Calculated properties

When Dy2Ir3Ge5 (Ibam) is calculated with r2SCAN, the C11 is 235 GPa, the C12 is 126 GPa, the C13 is 120 GPa, the C22 is 261 GPa, the C23 is 111 GPa and the C33 is 199 GPa. When Ca3InN (Pm-3m) is calculated with r2SCAN, the imaginary part of the dielectric constant due to interband transitions at 3 eV is 2.8 and the imaginary part of the dielectric constant due to interband transitions at 5 eV is 3.5. We ran r2SCAN on BaBiO2F (P2_1/m) and found that its C46 is -3.0 GPa. When La3BiNSe (P2_1/m) is calculated with r2SCAN+rVV10, the Bi 6p electron count per atom (filled states) is 3.7, the centre of gravity of the occupied Bi 6p states with respect to the Fermi energy is -2.12 eV, the N 2p electron count per atom (filled states) is 3.8, the centre of gravity of the occupied N 2p states with respect to the Fermi energy is -2.82 eV, the Se 4p electron count per atom (filled states) is 4.5 and the centre of gravity of the occupied Se 4p states with respect to the Fermi energy is -4.34 eV. When Tl3Pu2SnTe6 (C2/m) is calculated with r2SCAN+rVV10, the average Bader volume of Tl is 32.1 Å3, the average Bader volume of Pu is 23.0 Å3, the average Bader volume of Sn is 25.7 Å3 and the average Bader volume of Te is 41.7 Å3. When Ba6In2O (Fm-3m) is calculated with r2SCAN, the NN Ba–O separation is 2.70 Å and the NN Ba–In separation is 3.97 Å. When K2UTiSe4 (P2/m) is calculated with r2SCAN+rVV10 shifted to the HSE06 gap, the refractive index at 589 nm in a direction 4° from the a axis is 0.99, the index of refraction along b at a wavelength of 589 nm is 1.87 and the refractive index at 589 nm nearly normal to the ab plane is 2.45. When C6H6N2O2 (P2_1/c) is calculated with r2SCAN+rVV10, the average Bader volume of C is 9.2 Å3, the average Bader volume of H is 3.7 Å3, the average Bader volume of O is 16.1 Å3 and the average Bader volume of N is 16.2 Å3.